formula & space group & functional & NN Rh–Si separation [Å] & NN Rh–Ge separation [Å] & NN Sr–Rh separation [Å] \\
\hline
SrRh2GeSi & P4/nmm & r²SCAN & 2.44 & 2.51 & 3.22 \\